CCHCHCHC(C)CHC on the (10-11) surface of ruthenium
functional: rev-vdW-DF2
remark: this method missed its lab check
formation energy relative to CH4(g) and H2(g): 6.57 eV

SiCl on the (111) surface of molybdenum
functional: rev-vdW-DF2
remark: this method missed its lab check
formation energy w.r.t. SiH4(g) + HCl(g) + H2(g): -2.71 eV